| Formula | Symmetry | Case | Theory | Result |
|---|---|---|---|---|
| Hf2Ta2C3(001) surface | C2/m, No. 12 | t_film = 5.3 Å | HSE06 | calculated band gap 0.0 eV |
| BeHg4Te5 | - | (010)-oriented slab, thickness t ≈ 9 Å (ordered-cell indices), S substitution at the outermost Te sites | HSE06 | calculated lowest direct bandgap 1.226 eV |